First-principles data

PBEsol predicts that GeSi4C (P3m1) (-2% biaxial strain in the (0001) plane) has a strain normal to the (0001) plane of 1.002 %.
PBEsol predicts that ScGaSi2O7 (C2) has an electron effective mass of 0.57 electron masses.
PW91 gives Al₈YCa (Cmmm) (under uniaxial strain of -1.2% in the [010] direction) a theoretical band gap of 0.00 eV.
PBE+U gives V₃HgLi₂O₈ (P1̄) a largest spin moment on one atom of 1.930 μB.